DFT results

Q: What does RPBE give for Pt(111) biaxially stretched by 3% (remark: the program warned about an electronic state)?
A: The work function φ is 5.46 eV.

Task: estimate the r²SCAN result for cleavage through a sheet of Mn on Cu sites in the (111) plane of Cu [Fm-3m] (9.04 Mn per nm² or 1 per 2 primitive cells of the plane, neutral cell, cut between atomic planes 2.06 Å apart, with Mn on the relaxed surface after cleaving).
Answer: work function φ (of the face with Mn) 4.58 eV

Q: What does r²SCAN give for the (001) surface of PdSi [Pnma] (MnP-type structure, axes b < a < c, 18.4 Å slab, relaxed in the 1×1 cell, cut between atomic planes 0.89 Å apart, with Si outermost on both sides)?
A: The work function φ is 4.71 eV.

Task: estimate the r²SCAN result for (100) cleavage through a layer of substitutional Ge on Mo sites in Mo [Im-3m] (Ge coverage 2.52 atoms nm⁻² or 1 per 4 primitive 1×1 cells, no net cell charge, cleavage through a 1.58 Å interlayer gap, Ge on the relaxed free surface after separation) (remark: r2SCAN probably overstates the clean faces' magnetism).
Answer: work function φ (of the face with Ge) 3.70 eV

Q: What does r²SCAN give for (001) cleavage through a layer of substitutional As on Si sites in MoSi<sub>2</sub> [I4/mmm] (C11b structure with 2.44 As atoms per nm² (equivalently 1 per 4 2D primitive cells), neutral cell, separation between planes 1.33 Å apart, both faces terminated by Si, relaxed fracture surface with As on it)?
A: The work function φ (of the face with As) is 4.46 eV.